SrY2F8 (P4/mmm), neutral interstitial Y, 33 atoms per supercell, pure elements as reference by DFT (r2SCAN) -> defect formation enthalpy ΔHf 2.44 eV
IrCu2Al3 (P4/mmm), neutral N interstitial defect, 24 atoms per supercell, pure elements as reference by DFT (PBEsol) -> defect formation enthalpy ΔHf 0.63 eV
TiCoSi (P4/nmm), neutral Ti on the Si site, 24 atoms per supercell, pure elements as reference by mBEEF -> defect formation enthalpy ΔHf 2.92 eV
Ba3YSb3 (C2/c), neutral Sb vacancy (next to 2 Y), 28 atoms per supercell, pure elements as reference by r2SCAN+SOC (remark: doubtful: it includes the strain energy of another functional's geometry) -> defect formation enthalpy ΔHf 3.90 eV
Ti5Cu3Al2 (P3m1), neutral Al on the Cu site (site 3 of 3), 40 atoms per supercell, pure elements as reference by DFT (r2SCAN) -> defect formation enthalpy ΔHf -0.22 eV
HfPd6Zn5 (Cmmm), neutral Pd vacancy (next to 2 Hf, 4 Pd and 6 Zn), 36 atoms per supercell, pure elements as reference by DFT (PBEsol) -> defect formation enthalpy ΔHf 2.09 eV
Y2Ir5P2 (P4/mmm), neutral P vacancy, 36 atoms per supercell, pure elements as reference by DFT (PBEsol) -> defect formation enthalpy ΔHf 3.78 eV
Y2Pd3RhGe4 (P-4m2), neutral Pd vacancy (4-fold site), 40 atoms per supercell, pure elements as reference by DFT (r2SCAN) -> defect formation enthalpy ΔHf 1.86 eV
NbTi5Si6 (Immm), neutral N interstitial defect, 24 atoms per supercell, pure elements as reference by DFT (r2SCAN) -> defect formation enthalpy ΔHf -0.20 eV
SnGeSb4Te8 (Pm), neutral Sb vacancy (site 2 of 4), 28-atom cell, from the pure elements by rVV10 -> defect formation enthalpy ΔHf 0.84 eV
Y2Sc4InN7 (R-3m), neutral Y vacancy, 42 atoms per supercell, pure elements as reference by DFT (r2SCAN) -> defect formation enthalpy ΔHf 8.74 eV
Ca2OsInO6 (P21/c), neutral Ca vacancy, 40 atoms per supercell, pure elements as reference by SevenNet-l3i5+D3(BJ) (machine-learned potential) (remark: not the ground state) -> defect formation enthalpy ΔHf 5.96 eV
ScAu4Zn2Al (R-3m), neutral Sc vacancy, 32 atoms per supercell, pure elements as reference by DFT (r2SCAN) -> defect formation enthalpy ΔHf 2.63 eV
AgTeF6 (Fm-3m), neutral interstitial F, 32 atoms per supercell, pure elements as reference by DFT-LDA (remark: doubtful: it includes the strain energy of another functional's geometry) -> defect formation enthalpy ΔHf 0.64 eV
Mg3Zn8Sn (P3m1), neutral Zn on the Mg site (next to 3 Mg, 1 Sn and 12 Zn), 36 atoms per supercell, pure elements as reference by DFT (r2SCAN) -> defect formation enthalpy ΔHf 0.72 eV
TiRh2Si (I4/mmm), neutral Ti on the Si site, 32 atoms per supercell, pure elements as reference by SevenNet-l3i5 (machine-learned potential) -> defect formation enthalpy ΔHf 0.70 eV
KNaPdS2 (Cmc21), neutral Pd vacancy, 50 atoms per supercell, pure elements as reference by DFT (r2SCAN) -> defect formation enthalpy ΔHf 3.11 eV
Fe6Ge2P (P-62m), neutral Fe vacancy (13-fold site), 27 atoms per supercell, pure elements as reference by OFR2 (remark: doubtful: it includes the strain energy of another functional's geometry) -> defect formation enthalpy ΔHf 0.22 eV
Y3GaN (Cmcm), neutral N vacancy, 30 atoms per supercell, pure elements as reference by PET-MAD-S 1.6 (machine-learned potential) -> defect formation enthalpy ΔHf 4.08 eV
LaRhSi2 (P21/m), neutral Rh-on-Si antisite (3-fold site), 32-atom cell, from the pure elements by r2SCAN+rVV10 (remark: doubtful: it includes the strain energy of another functional's geometry) -> defect formation enthalpy ΔHf 0.03 eV
Au2Ag7InSn2 (Amm2), neutral Ag vacancy (next to 8 Ag and 4 Au), 36 atoms per supercell, pure elements as reference by rVV10 (remark: doubtful: it includes the strain energy of another functional's geometry) -> defect formation enthalpy ΔHf 0.64 eV
Ga3Al2N2As3 (Cm), neutral As interstitial, 40-atom cell, from the pure elements by MACE-MPA-0 (machine-learned potential) -> defect formation enthalpy ΔHf 1.92 eV
Ru2CoNi2Al5 (P4mm), neutral Ni vacancy (14-fold site), 40 atoms per supercell, pure elements as reference by DFT (r2SCAN) -> defect formation enthalpy ΔHf 1.61 eV
MnZnFe4O8 (F-43m), neutral F interstitial defect, 28 atoms per supercell, pure elements as reference by hybrid DFT (HSE06) (remark: doubtful: it includes the strain energy of another functional's geometry) -> defect formation enthalpy ΔHf 0.10 eV
LaCu7O12 (Im-3), neutral O vacancy, 40 atoms per supercell, pure elements as reference by SOGGA11 (remark: doubtful: it includes the strain energy of another functional's geometry) -> defect formation enthalpy ΔHf 0.12 eV
CaPt7Sb2P2 (I4/mmm), neutral P vacancy, 24 atoms per supercell, pure elements as reference by PET-OMat-S (machine-learned potential) -> defect formation enthalpy ΔHf 3.10 eV
TiCo2Pt (P4/mmm), neutral Pt vacancy, 32 atoms per supercell, pure elements as reference by DFT (r2SCAN) (remark: doubtful: the cells may be in different spin or electronic states, so their differences needn't come from the stated change) -> defect formation enthalpy ΔHf 0.90 eV
V5Ga2Si (Fmmm), neutral Si on the Ga site, 32 atoms per supercell, pure elements as reference by DFT (PBEsol) -> defect formation enthalpy ΔHf -1.21 eV
TiTa5C3 (R3), neutral Ta vacancy (site 2 of 3), 36 atoms per supercell, pure elements as reference by TM (remark: doubtful: it includes the strain energy of another functional's geometry) -> defect formation enthalpy ΔHf 5.94 eV
Fe4CoGe2 (R-3m), neutral Ge-on-Fe antisite (next to 1 Co, 9 Fe and 4 Ge), 28-atom cell, from the pure elements by MACE-MPA-0 (machine-learned potential) -> defect formation enthalpy ΔHf 0.72 eV
FeIr5 (Cmmm), neutral Fe vacancy, Ir-rich limit, 48-atom supercell by MACE-MPA-0 (machine-learned potential) -> defect formation enthalpy ΔHf 1.92 eV
ScGeSe (P4/nmm), neutral Se vacancy, 24 atoms per supercell, pure elements as reference by hybrid DFT (HSE06) (remark: doubtful: it includes the strain energy of another functional's geometry) -> defect formation enthalpy ΔHf 2.21 eV